{"formula": "O-vacancy defect near the interface of an amorphous Al2O3 film on amorphous SiO2", "case": "5.4 Å deep in the a-Al2O3 layer measured from interface 2, bonded to 2 Al", "xc": "HSE06", "remark": "one site in one model; a metastable level; this method missed its lab check; includes rebonding", "vertical level above valence band of amorphous Al2O3 (charge +1 to 0) [eV]": 5.37, "relaxation energy after the vertical transition (charge +1 to 0) [eV]": 1.84, "vertical level above valence band of amorphous Al2O3 (charge 0 to +1) [eV]": 1.47, "relaxation energy after the vertical transition (charge 0 to +1) [eV]": 2.06, "mass-weighted displacement ΔQ between the charge states (+1/0) [amu^½ Å]": 6.1}